Computed values

Hg2CaCl6 (P-1) by r²SCAN+rVV10 → formation energy -1.47 eV atom⁻¹
Ga2Rh5As (Pbam) by DFT-r2SCAN → formation energy -0.55 eV atom⁻¹
ZnNi6Mo (Pmm2) by DFT-r2SCAN → formation energy -0.05 eV atom⁻¹
InBaRb2As2 (Pmc2_1) by r²SCAN+rVV10 → formation energy -0.76 eV atom⁻¹